{"formula": "amorphous ternary oxide containing indium and gallium in a mole ratio of 2 to 1", "case": "O atom (bonded to 3 In and 1 Ga; 3.58 Å from the defect) at interstitial H (charge -1; as a hydroxyl; nearest metals Ga at 2.5 Å, In at 2.6 Å, In at 2.7 Å, Ga at 2.8 Å and In at 3.5 Å)", "xc": "LAK on r2SCAN geometries", "remark": "such values missed their lab check; a learned potential made the glass; it may ionize in a larger cell; metals trap two of the electrons, and in HSE06 such forms are almost never as stable as charge +1", "¹⁷O quadrupole coupling constant (C_Q) [MHz]": 3.39}
{"formula": "amorphous phase of InGaZnO4 (3 K/ps quench)", "case": "O atom (bonded to 1 In, 1 Ga and 1 Zn; 2.39 Å from the defect) at an O vacancy with one H 3.4 Å away (charge -1; as H on metal; the missing O was bonded to 2 Ga and 2 Zn; the metals nearest to the vacant site are Zn at 1.3 Å, Zn at 1.6 Å, Ga at 2.3 Å, In at 2.8 Å and Ga at 3.2 Å)", "xc": "LAK on r2SCAN geometries", "remark": "such values missed their lab check; a learned potential made the glass; it may ionize in a larger cell; metals trap two of the electrons, and in HSE06 such forms are almost never as stable as charge +1", "¹⁷O quadrupole coupling constant (C_Q) [MHz]": -3.67}
{"formula": "amorphous Ga-Zn oxide (Ga:Zn = 2:1)", "case": "O atom (bonded to 3 Ga; to 4 Ga without the defect; 2.48 Å from the defect) at an O vacancy holding one H (charge +1; as H on metal; the missing O was bonded to 2 Ga and 1 Zn; nearest metals Ga at 1.6 Å, Zn at 1.9 Å, Ga at 2.1 Å, Zn at 3.4 Å and Zn at 3.7 Å)", "xc": "LAK on r2SCAN geometries", "remark": "such values missed their lab check; a learned potential made the glass", "¹⁷O quadrupole coupling constant (C_Q) [MHz]": 3.86}
{"formula": "amorphous ternary oxide containing indium and gallium in a mole ratio of 1 to 5", "case": "O atom (bonded to 1 In and 2 Ga at 1.81 to 2.30 Å), defect-free, quenched sample 3", "xc": "r2SCAN with semicore states", "remark": "such values missed their lab check; a learned potential made the glass", "¹⁷O quadrupole coupling constant (C_Q) [MHz]": 5.67}
{"formula": "amorphous ternary oxide containing indium and zinc in a mole ratio of 1 to 5", "case": "O atom (neighbours In at 2.01 Å (which has 4 O), Zn at 2.01 Å (4 O), Zn at 2.12 Å (4 O), Zn at 2.27 Å (4 O); 2.29 Å from the defect) at an O vacancy (charge 0; the missing O was bonded to 1 In and 3 Zn; nearest metals Zn at 1.7 Å, Zn at 1.9 Å, Zn at 2.0 Å, In at 2.6 Å and Zn at 3.1 Å)", "xc": "HSE06 on r2SCAN geometries", "remark": "such values missed their lab check; a learned potential made the glass; it may ionize in a larger cell", "¹⁷O quadrupole coupling constant (C_Q) [MHz]": -3.16, "EFG asymmetry parameter η": 0.60}
{"formula": "amorphous Ga2O3 (a-Ga2O3)", "case": "O atom (bonded to 3 Ga; 3.48 Å from the defect) at an O vacancy holding one H (charge +1; as H on metal; the missing O was bonded to 3 Ga; nearest metals Ga at 1.9 Å, Ga at 2.2 Å, Ga at 2.2 Å, Ga at 3.2 Å and Ga at 3.4 Å)", "xc": "HSE06 on r2SCAN geometries", "remark": "such values missed their lab check; a learned potential made the glass", "¹⁷O quadrupole coupling constant (C_Q) [MHz]": 6.29}
{"formula": "amorphous In2O3 (a-In2O3)", "case": "O atom (bonded to 3 In; 2.84 Å from the defect) at interstitial H (charge -1; as H on metal; nearest metals In at 1.8 Å, In at 2.0 Å, In at 3.1 Å, In at 3.2 Å and In at 3.2 Å)", "xc": "r2SCAN meta-GGA", "remark": "such values missed their lab check; a learned potential made the glass; usually not the lowest form at this charge", "¹⁷O quadrupole coupling constant (C_Q) [MHz]": 5.64, "EFG asymmetry parameter η": 0.50}
{"formula": "amorphous ternary oxide containing indium and zinc in a mole ratio of 2 to 1", "case": "O atom (bonded to 3 In; 1.95 Å from the defect) at interstitial H (charge +1; as a hydroxyl; nearest metals In at 2.7 Å, In at 2.8 Å, Zn at 2.8 Å, In at 2.9 Å and In at 3.1 Å)", "xc": "LAK on r2SCAN geometries", "remark": "such values missed their lab check; a learned potential made the glass", "¹⁷O quadrupole coupling constant (C_Q) [MHz]": 2.55}
{"formula": "amorphous phase of In-Ga-Zn-O with 10:1:1 cation stoichiometry", "case": "O atom (bonded to 4 In; 3.29 Å from the defect) at an O vacancy with one H 3.6 Å away (charge -1; as H on metal; the missing O was bonded to 3 In and 1 Zn; the metals nearest to the vacant site are In at 1.7 Å, In at 2.0 Å, In at 2.3 Å, In at 3.5 Å and In at 3.9 Å)", "xc": "LAK on r2SCAN geometries", "remark": "such values missed their lab check; a learned potential made the glass; it may ionize in a larger cell; metals trap two of the electrons, and in HSE06 such forms are almost never as stable as charge +1", "¹⁷O quadrupole coupling constant (C_Q) [MHz]": -2.34}
{"formula": "amorphous Ga-Zn oxide (Ga:Zn = 1:5)", "case": "O atom (bonded to 4 Zn; 2.85 Å from the defect) at an O vacancy holding one H (charge +1; as H on metal; the missing O was bonded to 1 Ga and 3 Zn; nearest metals Zn at 1.9 Å, Ga at 2.0 Å, Zn at 2.0 Å, Zn at 2.4 Å and Zn at 3.1 Å)", "xc": "r2SCAN meta-GGA", "remark": "such values missed their lab check; a learned potential made the glass; the sign means little, as η is near 1", "¹⁷O quadrupole coupling constant (C_Q) [MHz]": -3.22, "EFG asymmetry parameter η": 0.90}
{"formula": "amorphous In-Ga-Zn oxide (In:Ga:Zn = 3:1:1)", "case": "O atom (bonded to 2 In and 2 Ga; to 1 In and 2 Ga without the defect; 3.38 Å from the defect) at interstitial H (charge -1; as a hydroxyl; nearest metals Zn at 2.5 Å, In at 2.6 Å, In at 2.6 Å, Ga at 2.6 Å and In at 2.9 Å)", "xc": "LAK on r2SCAN geometries", "remark": "such values missed their lab check; a learned potential made the glass; metals trap two of the electrons, and in HSE06 such forms are almost never as stable as charge +1; includes a lasting rearrangement of the glass; the sign means little, as η is near 1", "¹⁷O quadrupole coupling constant (C_Q) [MHz]": 3.82}
{"formula": "amorphous ternary oxide containing gallium and zinc in a mole ratio of 5 to 1", "case": "O atom (bonded to 3 Ga; 2.69 Å from the defect) at an O vacancy (charge +2; the missing O was bonded to 2 Ga and 1 Zn; nearest metals Zn at 2.1 Å, Ga at 2.4 Å, Ga at 2.6 Å, Ga at 2.9 Å and Ga at 3.2 Å)", "xc": "LAK on r2SCAN geometries", "remark": "such values missed their lab check; a learned potential made the glass", "¹⁷O quadrupole coupling constant (C_Q) [MHz]": 6.29}
{"formula": "amorphous phase of In-Ga-Zn-O with 1:3:6 cation stoichiometry", "case": "O atom (bonded to 2 Ga and 2 Zn; 3.68 Å from the defect) at interstitial H (charge +1; as a hydroxyl; nearest metals Zn at 2.3 Å, Zn at 2.4 Å, Ga at 2.5 Å, Zn at 2.6 Å and Ga at 2.7 Å)", "xc": "r2SCAN meta-GGA", "remark": "such values missed their lab check; a learned potential made the glass", "¹⁷O quadrupole coupling constant (C_Q) [MHz]": -3.70, "EFG asymmetry parameter η": 0.62}
{"formula": "amorphous ternary oxide containing gallium and zinc in a mole ratio of 1 to 2", "case": "O atom (bonded to 1 Ga and 2 Zn; 3.08 Å from the defect) at interstitial H (charge -1; as H on metal; nearest metals Ga at 1.6 Å, Zn at 2.9 Å, Zn at 3.1 Å, Ga at 3.2 Å and Zn at 3.4 Å)", "xc": "r2SCAN meta-GGA", "remark": "such values missed their lab check; a learned potential made the glass; usually not the lowest form at this charge; the sign means little, as η is near 1", "¹⁷O quadrupole coupling constant (C_Q) [MHz]": 4.69, "EFG asymmetry parameter η": 0.92}
{"formula": "amorphous Ga-Zn oxide (Ga:Zn = 1:1)", "case": "O atom (bonded to 2 Ga and 1 Zn; 3.23 Å from the defect) at interstitial H (charge -1; as a hydroxyl; nearest metals Zn at 2.2 Å, Zn at 2.4 Å, Ga at 2.5 Å, Ga at 3.0 Å and Ga at 3.0 Å)", "xc": "LAK on r2SCAN geometries", "remark": "such values missed their lab check; a learned potential made the glass; metals trap two of the electrons; includes a lasting rearrangement of the glass", "¹⁷O quadrupole coupling constant (C_Q) [MHz]": 4.41}
{"formula": "amorphous phase of In-Ga-Zn-O with 2:1:3 cation stoichiometry", "case": "O atom (bonded to 1 In and 2 Ga; 2.95 Å from the defect) at an O vacancy (charge 0; the missing O was bonded to 1 In and 3 Zn; nearest metals In at 1.4 Å, Zn at 1.9 Å, Zn at 2.0 Å, Zn at 2.2 Å and Zn at 3.2 Å)", "xc": "LAK on r2SCAN geometries", "remark": "such values missed their lab check; a learned potential made the glass", "¹⁷O quadrupole coupling constant (C_Q) [MHz]": 4.12}